r2SCAN meta-GGA gives TiPd6Au in P4/mmm an elastic modulus c11 of 269 GPa, an elastic modulus c12 of 111 GPa, an elastic modulus c13 of 169 GPa, an elastic modulus c33 of 229 GPa, an elastic modulus c44 of 93.5 GPa and an elastic modulus c66 of 33.5 GPa.

r2SCAN meta-GGA predicts that CuDyPbSe₃ in Pnma (remark: 4f levels left out) has an energy above the hull (EAH) of 0.0 meV per atom, a ρ of 7.64 g/cm³ and a spin-orbit-corrected formation energy per atom of -1.155 eV per atom. As measured, CuDyPbSe3 (orthorhombic) has a density of 7.734 g/cm³ (calculated from X-ray cell).

r2SCAN+rVV10 gives AgN₂O₆ in P2₁/c a computed minimum vertical gap between the valence and conduction bands of 0.94 eV.

r2SCAN+rVV10 predicts that Bi₆La₅Y in C2/m has a mean La Bader volume of 25.0 Å³, a mean Y Bader volume of 18.5 Å³ and a mean Bi Bader volume of 47.1 Å³.

r2SCAN meta-GGA predicts that AuCaGa₂Rh in P4/nmm has a reflectance (λ = 450 nm) of 60 %, a reflectance (λ = 550 nm) of 62 %, a reflectance (λ = 633 nm) of 65 % and a reflectance (λ = 650 nm) of 65 %.

r2SCAN meta-GGA gives AlLaMg₂ in Cmcm a bulk resistivity times mean free path along the axis where the product is largest of 44.8 ×10⁻¹⁶ Ω m².

r2SCAN+rVV10 predicts that HfS₄V in C2/m has a shear modulus G of 25.2 GPa, a Young's modulus (Y) of 62.4 GPa, a Poisson's ratio ν of 0.24, a ρ of 4.92 g/cm³, an incompressibility K of 31.4 GPa and a universal anisotropy index (5G_V/G_R + K_V/K_R − 6) of 3.5.

HSE06 hybrid DFT gives CoFeLiO₄ in Imma a computed minimum vertical gap between the valence and conduction bands of 3.07 eV.